Computed values

Calculations on As substituting for Bi in YbAgBi in P63mc (1 in 12) with optB86b-vdW (remark: doubtful: it includes the strain energy of another functional's geometry) yield a substitution energy of -0.45 eV. Calculations on P_O (site 1 of 3) in tetragonal strontium orthostannate in P4_2/ncm, #138 (on 1 of 16 sublattice sites) with PBEsol yield a substitution energy of 6.82 eV. With PET-OMat-S (machine-learned potential), we obtain for Ge_Mn in monoclinic Li2MnBr5 in Cm, #8 (on 1 of 4 sublattice sites) a substitution energy of 1.10 eV. With optB86b-vdW, we obtain for Cl substituting for O (site 2 of 8) in Ga3AlSiO8 in Cm (1 in 16) (remark: doubtful: it includes the strain energy of another functional's geometry) a substitution energy of 5.48 eV. With PBEsol, we obtain for Al_Si (next to 1 Mo, 5 Si and 4 W) in orthorhombic HfW2MoSi8 in Fmmm, #69 (on 1 of 16 sublattice sites) a substitution energy of 0.41 eV. With r2SCAN, we obtain for Si_C in orthorhombic ditungsten carbide (on 1 of 8 sublattice sites) a substitution energy of 3.68 eV. Calculations on P_S (site 5 of 7) in trigonal ordered TaWS3.5Te0.5 in P3m1, #156 (on 1 of 21 sublattice sites) with PET-OMat-S (machine-learned potential) (remark: doubtful: it includes the strain energy of another functional's geometry) yield a substitution energy of 1.89 eV. Calculations on F_O (site 4 of 6) in triclinic Ca2AgTeO6 in P1, #1 (on 1 of 18 sublattice sites) with r2SCAN (remark: doubtful: it includes the strain energy of another functional's geometry) yield a substitution energy of -1.99 eV. Calculations on Cd_In (site 1 of 3) in orthorhombic In3NAsSb in Imm2, #44 (on 1 of 15 sublattice sites) with PET-OMat-S (machine-learned potential) yield a substitution energy of -0.04 eV. Calculations on Cu_Sn in rutile tin dioxide in P4_2/mnm, #136 (on 1 of 8 sublattice sites) with r2SCAN yield a substitution energy of 6.15 eV. With SOGGA, we obtain for Ca substituting for Sc in ScInGe2O7 in C2 (1 in 4) (remark: doubtful: it includes the strain energy of another functional's geometry) a substitution energy of 3.65 eV. Calculations on Tl_Cd in monoclinic CdZn2Te3 in Cc, #9 (on 1 of 6 sublattice sites) with LDA (remark: doubtful: it includes the strain energy of another functional's geometry) yield a substitution energy of 1.24 eV.